Computed values

Ag3SbS2TeSe (space group P1, no. 1) | PET-OMAD-S (machine-learned potential) | volume: 25.7 Å³ per atom
HfMo2N (space group Cmmm) | hybrid DFT (HSE06) (remark: without LO-TO splitting) | highest zone-center phonon frequency: 579 cm⁻¹
ordered Ga0.2Al0.8P (space group I-4, no. 82), +1.6% (001) biaxial strain | DFT (r2SCAN) | lattice constant a: 8.785 Å | lattice constant c: 5.383 Å | density: 2.658 g/cm³ | mean distance to the nearest neighbour: 2.380 Å | shortest distance from Ga to its first shell of neighbours: 2.382 Å | longest distance from Ga to its first shell of neighbours: 2.382 Å
intermetallic Sc2Ni3Pt (space group R-3m, no. 166) | WC | density of states within about 0.2 eV of the Fermi level: 0.759 states/eV per atom
intermetallic Y3Zn2Ga (space group P4/mmm, no. 123) | hybrid DFT (HSE06) | volume: 23.0 Å³ per atom
B2Ga2Al3As7 (space group R3m) | DFT-PBEsol (remark: without LO-TO splitting) | highest zone-center phonon frequency: 626 cm⁻¹
YZrAl4 (space group F-43m) | PET-MAD-S 1.6 (machine-learned potential) | formation energy: -0.56 eV per atom
CsSrSb2As2 (space group Pm, no. 6) | PBEsol+SOC | density of states within about 0.2 eV of the Fermi level: 0.331 states/eV per atom